Computed values

When Rb2LiTiSb2 (rubidium lithium titanium antimonide) (space group Ibam, #72) is calculated with r2SCAN+rVV10, the electric field gradient V_zz at Rb is -0.65 ×10²¹ V/m², the η_Q(Rb) is 0.86, the abs(C_Q) for Rb is 2.11 MHz, the highest pure quadrupole resonance frequency of rubidium is 1.18 MHz, the electric field gradient V_zz at Li is 0.087 ×10²¹ V/m² and the η_Q(Li) is 0.95.